| crystal | space group | method | lattice constant a [Å] | lattice constant c [Å] | density [g/cm³] | mean distance to the nearest neighbour [Å] |
|---|---|---|---|---|---|---|
| tetragonal Sr$_2$HfSnO$_6$ | I4/m | DFT-PBEsol | 5.698 | 8.221 | 7.073 | 2.164 |